DFT results

Crystal, Space group, System, Method, Work function [eV]
L10 NiFe, P4/mmm, "(110) surface, 5.3 Å film", DFT (PBE), 4.65
HfPdAl(110), F-43m, film 4.3 angstroms in thickness, DFT (LDA), 4.20